DFT results

r2SCAN+U predicts that trigonal MnPtTiO6 (No. 163) has a formation energy from the elements of -1.85 eV per atom.